Simulation summary

SrPd3Sn2 [P6/mmm] was studied in r2SCAN meta-GGA, where its spectral reflectance R(λ) at 450 nm equals 49 %, its spectral reflectance R(λ) at 550 nm equals 44 %, its spectral reflectance R(λ) at 633 nm equals 55 % and its spectral reflectance R(λ) at 650 nm equals 54 %.
YHf3Pd12 [P4/mmm] was studied in r2SCAN meta-GGA, where its shortest Hf–Pd distance equals 2.76 angstrom, its first-neighbor distance r(Pd–Pd) equals 2.80 angstrom and its shortest Y–Pd distance equals 2.83 angstrom.
NiRh4 [R-3m] was studied in r2SCAN meta-GGA, where its heat of formation equals 0.0 eV/atom.
Within r2SCAN meta-GGA, La4CoRh [C2/m] is found to have a net magnetization of 0.1 μ_B/atom.
Within r²SCAN+U, NaLi3NiTeO6 [C2] is found to have an E_above_hull of 31 meV atom⁻¹, a density of 4.61 g/cm3 and a heat of formation with spin-orbit effects included of -1.807 eV/atom.
RbBa2IO6 [R-3] was studied in r2SCAN meta-GGA, where its atomic volume equals 17 Å3/atom.
Within r²SCAN+rVV10, Fr6Te2Se [Immm] is found to have an atomic volume of 57 Å3/atom.
SrRh2Al8 [Pbam] was studied in r2SCAN meta-GGA, where its resistivity–mean free path product along the worst axis equals 140 ×10⁻¹⁶ Ω m².